Computed values

La8Pt2S3Se2Te [C2/m], biaxially strained by -2.25% in the (100) plane, cell otherwise fixed by HISS -> density of states within about 0.4 eV of the Fermi energy 0.442 states/eV per atom, elastic strain energy 18.45 meV/atom, mean in-plane stress (negative in compression) -5.070 GPa
CFeY2 [Immm], magnetic ordering: ferromagnetic by r2SCAN+SOC -> density of states within about 0.4 eV of the Fermi energy 0.575 states/eV per atom, maximum local spin moment 1.831 μB, maximum absolute local orbital moment 0.038 μB
Co2PdSe4 [P-1], P-1 atomic arrangement by PBEsol -> density of states within about 0.4 eV of the Fermi energy 0.655 states/eV per atom, E − E(C2/m ordering) 14.56 meV/atom
Se8Sn2TiW [C2/m], ε_biax = -1% in the (001) plane by r2SCAN (remark: doubtful: the average over energy may be far from the value at the Fermi level itself, and can even change the other way) -> density of states within about 0.4 eV of the Fermi energy 0.453 states/eV per atom